DFT results

Task: estimate the r2SCAN+rVV10 result for a wurtzite-type Al₀.₆₇Sc₀.₃₃N(0001) capacitor with Ti-terminated TiN(111) electrodes at zero bias (8 cation planes thick, ordered alloy with zigzag chains of the rarer cation, rock-salt TiN strained to fit the film, abrupt single-domain model, with 1/3 N removed for each outermost cation at its top interface, polarized toward the top interface, planes counted from the interface that the polarization points away from) (remark: not checked against measurements; the electrode is strained by up to 5.6%).
Answer: mean cation Bader charge in cation plane 1 2.14 e, mean cation Bader charge in cation plane 2 2.23 e, mean cation Bader charge in cation plane 3 2.23 e, mean cation Bader charge in cation plane 4 2.23 e, mean cation Bader charge in cation plane 5 2.23 e and mean cation Bader charge in cation plane 6 2.23 e

Q: What does r2SCAN+rVV10 give for FE BaTiO₃ (tetragonal, P4mm, (001) orientation) between the Ir-terminated faces of two IrAl(001) electrodes shorted together (16 cation planes thick, ending in TiO2 below and BaO above, CsCl-type IrAl strained to fit the film, abrupt single-domain model, polarized toward the top interface, planes counted from the interface that the polarization points away from) (remark: not checked against measurements; the electrode is strained by up to 6.2%)?
A: The mean cation Bader charge in cation plane 1 is 2.17 e, the mean cation Bader charge in cation plane 2 is 1.57 e, the mean cation Bader charge in cation plane 3 is 2.28 e, the mean cation Bader charge in cation plane 4 is 1.56 e, the mean cation Bader charge in cation plane 5 is 2.28 e and the mean cation Bader charge in cation plane 6 is 1.56 e.

Task: estimate the r2SCAN+rVV10 result for a ferroelectric Pca2_1 Hf₀.₅Zr₀.₅O₂(111) film sandwiched between Ru(0001) electrodes under short-circuit conditions (6 cation planes thick, ordered alloy, hcp Ru strained to fit the film, abrupt single-domain model, polarization counted from cubic fluorite, polarized from bottom to top, with one O vacancy in the outermost layer at the top interface, one per 45 Å², neutral cell, planes counted from the interface that the polarization points away from) (remark: not checked against measurements).
Answer: mean cation Bader charge in cation plane 1 2.57 e, mean cation Bader charge in cation plane 2 2.67 e, mean cation Bader charge in cation plane 3 2.67 e, mean cation Bader charge in cation plane 4 2.67 e, mean cation Bader charge in cation plane 5 2.67 e and mean cation Bader charge in cation plane 6 2.43 e

Task: estimate the r2SCAN+rVV10 result for a shorted capacitor of wurtzite GaN (0001) between Zr(0001) electrodes (8 cation planes thick, hcp Zr strained to fit the film, single domain, planes counted from the interface that the polarization points away from) (remark: not checked against measurements; an electrode reconstructed; an interface reacted).
Answer: mean cation Bader charge in cation plane 1 -0.13 e, mean cation Bader charge in cation plane 2 1.61 e, mean cation Bader charge in cation plane 3 1.62 e, mean cation Bader charge in cation plane 4 1.62 e, mean cation Bader charge in cation plane 5 1.62 e and mean cation Bader charge in cation plane 6 1.62 e

Task: estimate the r2SCAN+rVV10 result for a w-Al₀.₆₇Sc₀.₃₃N(0001) capacitor (Pt(111) electrodes, shorted, V = 0) (8 cation planes thick, ordered alloy with zigzag chains of the rarer cation, fcc Pt strained to fit the film, abrupt single-domain model, with Si in place of all the outermost cations at its top interface, polarized toward the top interface, planes counted from the interface that the polarization points away from) (remark: not checked against measurements; an electrode reconstructed).
Answer: mean cation Bader charge in cation plane 1 2.23 e, mean cation Bader charge in cation plane 2 2.23 e, mean cation Bader charge in cation plane 3 2.23 e, mean cation Bader charge in cation plane 4 2.23 e, mean cation Bader charge in cation plane 5 2.22 e and mean cation Bader charge in cation plane 6 2.23 e

Task: estimate the r2SCAN+rVV10 result for a ferroelectric Pca2_1 HfO₂(001) film sandwiched between Mo(110) electrodes under short-circuit conditions (8 cation planes thick, bcc Mo strained to fit the film, abrupt single-domain model, polarization counted from cubic fluorite, planes counted from the interface that the polarization points away from) (remark: not checked against measurements).
Answer: mean cation Bader charge in cation plane 1 2.45 e, mean cation Bader charge in cation plane 2 2.66 e, mean cation Bader charge in cation plane 3 2.66 e, mean cation Bader charge in cation plane 4 2.66 e, mean cation Bader charge in cation plane 5 2.66 e and mean cation Bader charge in cation plane 6 2.66 e

Task: estimate the r2SCAN+rVV10 result for a w-Al₀.₆₇Sc₀.₃₃N(0001) capacitor with RuO₂-terminated SrRuO₃(001) electrodes under short-circuit boundary conditions (8 cation planes thick, ordered alloy with zigzag chains of the rarer cation, cubic perovskite SrRuO3 strained to fit the film, single domain, planes counted from the interface that the polarization points away from) (remark: not checked against measurements; the electrode is strained by up to 6.2%; an electrode reconstructed; an interface reacted).
Answer: mean cation Bader charge in cation plane 1 2.25 e, mean cation Bader charge in cation plane 2 2.23 e, mean cation Bader charge in cation plane 3 2.23 e, mean cation Bader charge in cation plane 4 2.23 e, mean cation Bader charge in cation plane 5 2.23 e and mean cation Bader charge in cation plane 6 2.22 e

Task: estimate the r2SCAN+rVV10 result for the short-circuited TiN(111)/Pca2_1-Hf₀.₅Zr₀.₅O₂(001)/TiN(111) heterostructure with each electrode terminated by its Ti plane (8 cation planes thick, ordered alloy, rock-salt TiN strained to fit the film, abrupt single-domain model, polarization counted from cubic fluorite, with 1/2 O removed for each outermost cation at its top interface, polarized away from the top interface, planes counted from the interface that the polarization points away from) (remark: not checked against measurements; the film became distorted at an interface).
Answer: mean cation Bader charge in cation plane 1 1.90 e, mean cation Bader charge in cation plane 2 2.66 e, mean cation Bader charge in cation plane 3 2.67 e, mean cation Bader charge in cation plane 4 2.67 e, mean cation Bader charge in cation plane 5 2.67 e and mean cation Bader charge in cation plane 6 2.64 e

Task: estimate the r2SCAN+rVV10 result for a ferroelectric Pca2_1 HfO₂(111) film sandwiched between Ru(0001) electrodes under short-circuit conditions (6 cation planes thick, hcp Ru strained to fit the film, abrupt single-domain model, polarization counted from cubic fluorite, polarized from bottom to top, with one O vacancy in the outermost layer at the bottom interface, one per 45 Å², neutral cell, planes counted from the interface that the polarization points away from) (remark: not checked against measurements).
Answer: mean cation Bader charge in cation plane 1 2.49 e, mean cation Bader charge in cation plane 2 2.66 e, mean cation Bader charge in cation plane 3 2.66 e, mean cation Bader charge in cation plane 4 2.66 e, mean cation Bader charge in cation plane 5 2.66 e and mean cation Bader charge in cation plane 6 2.51 e

Q: What does r2SCAN+rVV10 give for the VN(111)/Pca2_1-HfO₂(111)/VN(111) junction in short circuit with V termination of both electrodes (slab spanning 6 cation planes, NaCl-structure VN constrained to the film's in-plane lattice, one domain, abrupt interfaces, P referenced to cubic fluorite and directed away from the interface where plane numbering starts) (remark: not checked against measurements; the electrode is strained by up to 7.3%; an electrode reconstructed)?
A: The mean cation Bader charge in cation plane 1 is 2.42 e, the mean cation Bader charge in cation plane 2 is 2.66 e, the mean cation Bader charge in cation plane 3 is 2.66 e, the mean cation Bader charge in cation plane 4 is 2.66 e, the mean cation Bader charge in cation plane 5 is 2.66 e and the mean cation Bader charge in cation plane 6 is 2.30 e.

Q: What does r2SCAN+rVV10 give for a (001)-oriented ferroelectric BaTiO₃ film (P4mm) sandwiched between short-circuited TiN(001) electrodes (17 cation planes thick, ending in TiO2, rock-salt TiN strained to fit the film, abrupt single-domain model, planes counted from the interface that the polarization points away from) (remark: not checked against measurements; the electrode is strained by up to 6.1%)?
A: The mean cation Bader charge in cation plane 1 is 2.18 e, the mean cation Bader charge in cation plane 2 is 1.57 e, the mean cation Bader charge in cation plane 3 is 2.29 e, the mean cation Bader charge in cation plane 4 is 1.56 e, the mean cation Bader charge in cation plane 5 is 2.29 e and the mean cation Bader charge in cation plane 6 is 1.56 e.

Task: estimate the r2SCAN+rVV10 result for the Ag(001)/P4mm-PbTiO₃(001)/Ag(001) junction in short circuit (17 cation planes thick, ending in TiO2, fcc Ag strained to fit the film, abrupt single-domain model, planes counted from the interface that the polarization points away from) (remark: not checked against measurements; the electrode is strained by up to 5.0%).
Answer: mean cation Bader charge in cation plane 1 2.24 e, mean cation Bader charge in cation plane 2 1.44 e, mean cation Bader charge in cation plane 3 2.31 e, mean cation Bader charge in cation plane 4 1.43 e, mean cation Bader charge in cation plane 5 2.31 e and mean cation Bader charge in cation plane 6 1.44 e

Q: What does r2SCAN+rVV10 give for a ferroelectric Pca2_1 Hf₀.₅Zr₀.₅O₂(001) film sandwiched between W(110) electrodes under short-circuit conditions (8 cation planes thick, ordered alloy, bcc W strained to fit the film, abrupt single-domain model, polarization counted from cubic fluorite, with La in place of all the outermost cations and 1/2 O removed for each outermost cation at its top interface, polarized toward the top interface, planes counted from the interface that the polarization points away from) (remark: not checked against measurements)?
A: The mean cation Bader charge in cation plane 1 is 2.44 e, the mean cation Bader charge in cation plane 2 is 2.67 e, the mean cation Bader charge in cation plane 3 is 2.67 e, the mean cation Bader charge in cation plane 4 is 2.67 e, the mean cation Bader charge in cation plane 5 is 2.67 e and the mean cation Bader charge in cation plane 6 is 2.67 e.

Task: estimate the r2SCAN+rVV10 result for a wurtzite-type GaN(0001) capacitor with C-terminated TaC(111) electrodes at zero bias (8 cation planes thick, rock-salt TaC strained to fit the film, single domain, planes counted from the interface that the polarization points away from) (remark: not checked against measurements; an interface reacted).
Answer: mean cation Bader charge in cation plane 1 1.27 e, mean cation Bader charge in cation plane 2 1.61 e, mean cation Bader charge in cation plane 3 1.62 e, mean cation Bader charge in cation plane 4 1.62 e, mean cation Bader charge in cation plane 5 1.62 e and mean cation Bader charge in cation plane 6 1.62 e

Q: What does r2SCAN+rVV10 give for a ferroelectric Pca2_1 ZrO₂(001) film sandwiched between Rh(111) electrodes under short-circuit conditions (8 cation planes thick, fcc Rh strained to fit the film, abrupt single-domain model, polarization counted from cubic fluorite, planes counted from the interface that the polarization points away from) (remark: not checked against measurements)?
A: The mean cation Bader charge in cation plane 1 is 2.59 e, the mean cation Bader charge in cation plane 2 is 2.68 e, the mean cation Bader charge in cation plane 3 is 2.68 e, the mean cation Bader charge in cation plane 4 is 2.68 e, the mean cation Bader charge in cation plane 5 is 2.68 e and the mean cation Bader charge in cation plane 6 is 2.68 e.

Q: What does r2SCAN+rVV10 give for a shorted capacitor of wurtzite Al0.67Sc0.33N (0001) between Al(111) electrodes (8 cation planes thick, ordered alloy with zigzag chains of the rarer cation, fcc Al strained to fit the film, abrupt single-domain model, with 1/3 F added for each outermost cation at its top interface, polarized toward the top interface, planes counted from the interface that the polarization points away from) (remark: not checked against measurements; an electrode reconstructed)?
A: The mean cation Bader charge in cation plane 1 is 2.22 e, the mean cation Bader charge in cation plane 2 is 2.23 e, the mean cation Bader charge in cation plane 3 is 2.22 e, the mean cation Bader charge in cation plane 4 is 2.23 e, the mean cation Bader charge in cation plane 5 is 2.23 e and the mean cation Bader charge in cation plane 6 is 2.23 e.

Task: estimate the r2SCAN+rVV10 result for a shorted capacitor of wurtzite GaN (0001) between Ti(0001) electrodes (8 cation planes thick, hcp Ti strained to fit the film, single domain, planes counted from the interface that the polarization points away from) (remark: not checked against measurements; an electrode reconstructed; an interface reacted).
Answer: mean cation Bader charge in cation plane 1 0.61 e, mean cation Bader charge in cation plane 2 1.61 e, mean cation Bader charge in cation plane 3 1.62 e, mean cation Bader charge in cation plane 4 1.62 e, mean cation Bader charge in cation plane 5 1.62 e and mean cation Bader charge in cation plane 6 1.61 e

Task: estimate the r2SCAN+rVV10 result for a RuO₂(110)/BaTiO₃(001)/RuO₂(110) capacitor (P4mm film, O-terminated electrodes) under short-circuit conditions (11 cation planes thick, ending in BaO, rutile RuO2 strained to fit the film, single domain, planes counted from the interface that the polarization points away from) (remark: not checked against measurements; an interface reacted).
Answer: mean cation Bader charge in cation plane 1 1.58 e, mean cation Bader charge in cation plane 2 2.23 e, mean cation Bader charge in cation plane 3 1.56 e, mean cation Bader charge in cation plane 4 2.29 e, mean cation Bader charge in cation plane 5 1.56 e and mean cation Bader charge in cation plane 6 2.29 e

Q: What does r2SCAN+rVV10 give for tetragonal (P4mm) BaTiO₃(001) sandwiched between SrO-terminated SrRuO₃(001) electrodes under short-circuit conditions (17 cation planes thick, ending in TiO2, cubic perovskite SrRuO3 strained to fit the film, abrupt single-domain model, planes counted from the interface that the polarization points away from) (remark: not checked against measurements)?
A: The mean cation Bader charge in cation plane 1 is 2.30 e, the mean cation Bader charge in cation plane 2 is 1.56 e, the mean cation Bader charge in cation plane 3 is 2.30 e, the mean cation Bader charge in cation plane 4 is 1.56 e, the mean cation Bader charge in cation plane 5 is 2.30 e and the mean cation Bader charge in cation plane 6 is 1.56 e.

Q: What does r2SCAN+rVV10 give for the Pt(001)/P4mm-PbTiO₃(001)/Pt(001) junction in short circuit (17 cation planes thick, ending in PbO, fcc Pt strained to fit the film, abrupt single-domain model, with Ca in place of all the outermost cations at its top interface, polarized away from the top interface, planes counted from the interface that the polarization points away from) (remark: not checked against measurements)?
A: The mean cation Bader charge in cation plane 1 is 1.58 e, the mean cation Bader charge in cation plane 2 is 2.29 e, the mean cation Bader charge in cation plane 3 is 1.43 e, the mean cation Bader charge in cation plane 4 is 2.29 e, the mean cation Bader charge in cation plane 5 is 1.43 e and the mean cation Bader charge in cation plane 6 is 2.29 e.

Q: What does r2SCAN+rVV10 give for a w-Al₀.₆₇Sc₀.₃₃N(0001) capacitor (Cu(111) electrodes, shorted, V = 0) (fcc copper constrained to the film's in-plane cell, ordered alloy 8 cationic layers thick with minority cations along zigzag chains, one domain, sharp interfaces, polarization directed away from the electrode next to the first layer) (remark: not checked against measurements)?
A: The mean cation Bader charge in cation plane 1 is 2.22 e, the mean cation Bader charge in cation plane 2 is 2.24 e, the mean cation Bader charge in cation plane 3 is 2.24 e, the mean cation Bader charge in cation plane 4 is 2.24 e, the mean cation Bader charge in cation plane 5 is 2.24 e and the mean cation Bader charge in cation plane 6 is 2.24 e.

Task: estimate the r2SCAN+rVV10 result for the short-circuited TiN(111)/Pca2_1-HfO₂(001)/TiN(111) heterostructure with each electrode terminated by its Ti plane (slab spanning 4 cation planes, NaCl-structure TiN constrained to the film's in-plane lattice, one domain, abrupt interfaces, P referenced to cubic fluorite and directed away from the interface where plane numbering starts) (remark: not checked against measurements).
Answer: mean cation Bader charge in cation plane 1 2.19 e, mean cation Bader charge in cation plane 2 2.65 e, mean cation Bader charge in cation plane 3 2.64 e and mean cation Bader charge in cation plane 4 1.88 e

Q: What does r2SCAN+rVV10 give for the short-circuited WN(0001)/Pca2_1-HfO₂(111)/WN(0001) heterostructure with each electrode terminated by its N plane (ferroelectric thickness 6 cation layers, mismatch strain applied to NiAs-type WN, abrupt junctions, one domain, P referred to centrosymmetric cubic fluorite, layer 1 next to the electrode that P points away from) (remark: not checked against measurements; the electrode is strained by up to 5.0%; an electrode reconstructed)?
A: The mean cation Bader charge in cation plane 1 is 2.64 e, the mean cation Bader charge in cation plane 2 is 2.66 e, the mean cation Bader charge in cation plane 3 is 2.66 e, the mean cation Bader charge in cation plane 4 is 2.66 e, the mean cation Bader charge in cation plane 5 is 2.66 e and the mean cation Bader charge in cation plane 6 is 2.62 e.

Task: estimate the r2SCAN+rVV10 result for a w-GaN(0001) capacitor (Ag(111) electrodes, shorted, V = 0) (8-cation-layer monodomain film, abrupt interfaces, face-centered cubic silver strained to match, polarization pointing from the first layer to the last) (remark: not checked against measurements).
Answer: mean cation Bader charge in cation plane 1 1.60 e, mean cation Bader charge in cation plane 2 1.62 e, mean cation Bader charge in cation plane 3 1.62 e, mean cation Bader charge in cation plane 4 1.62 e, mean cation Bader charge in cation plane 5 1.62 e and mean cation Bader charge in cation plane 6 1.62 e